With GGA-PBEsol, we obtain for the (100) surface of FeNiB₂ (space group Pmn2₁) (6.1 Å thick film) (remark: doubtful) a workfunction of 5.17 eV. With GGA-PBE, we obtain for a neutral missing gallium atom (site 2 of 2) in InGaAs₂ (space group Amm2) (relative to the pure elements, supercell of 32 atoms) a formation energy of 3.17 eV. With GGA-PBE, we obtain for a (001) film of Ag2Al3 (about 10 Å thick (on the ordered crystal's own axes), with Ga for the outermost Al) an average nearest-neighbor distance of 2.700 angstrom, a vertical height h between the lowest and highest atoms of 8.425 angstrom and a dNN between a substituted site and the rest of the film of 2.733 angstrom. With GGA-PBE, we obtain for a neutral Ti vacancy (6-fold site) in BaSrTi2O6 (space group P4mm) (40-atom cell) a mean outward NN displacement Δr around the defect of 0.187 angstrom and a largest atomic shift in the host crystal of 0.480 angstrom. Calculations on PtSb₂ (platinum diantimonide) (space group P3̄m1) with optB88-vdW yield a DOS near EF (about ±0.2 eV) of 0.597 states/eV per atom and a mean Fermi speed of 8.442 10⁵ m/s. With GGA-PBEsol, we obtain for PbGeO3 (space group C2/m) a speed of sound (shear waves, polycrystal) of 1.542 km/s and a ΘD (elastic) of 216.5 K. With PBE+D3(BJ), we obtain for HfZrS₆ (space group Pm) a mean atomic volume of 20.0 Å³ per atom. With BLYP, we obtain for NbP (space group I41md) (remark: doubtful: it includes the strain energy of another functional's geometry) a ΔHf of -0.85 eV atom⁻¹. Calculations on aluminum substituting for silicon (site 2 of 2) in SnGeSiN₄ (space group Pm) (substituted fraction x = 1/4) with GGA-PBEsol (remark: doubtful) yield a total spin moment per cell of 0.016 Bohr magnetons and a largest on-site spin moment of 0.002 Bohr magnetons. With r²SCAN+D3(BJ), we obtain for the (001) surface of Li9Al4 (space group C2/m) (15.5 Å film) a DOS near EF (about ±0.2 eV) of 0.233 states/eV per atom. Calculations on the (010) surface of Cd₂HgSTe₂ (space group Imm2) (6.7 Å thick film) with DFT-LDA yield a surface energy per unit area of 0.35 J/m^2. With DFT-LDA, we obtain for AsTaO₄ (space group Pnna) (remark: doubtful: it includes the strain energy of another functional's geometry) a ΔHf of -2.45 eV atom⁻¹. Calculations on the (110) surface of Mg₄Ni₃ (space group C2/m) (11.4 Å thick film) with GGA-PBEsol yield a DOS near EF (about ±0.2 eV) of 0.657 states/eV per atom. Calculations on a two-dimensional crystal of TiSe₂ (titanium diselenide) with GGA-PBEsol yield an IP of 6.21 eV. With GGA-PBEsol, we obtain for the (11-20) surface of HfVN2 (space group P-6m2) (5.3 Å film) an average nearest-neighbor distance of 1.994 angstrom, a z_max − z_min of the slab's atomic positions of 3.864 angstrom and a shortest interatomic contact of 1.923 angstrom. Calculations on the (100) surface of In₃PAs₂ (space group Imm2) (4.3 Å thick film) with HSE yield a CBM depth below vacuum of 3.32 eV.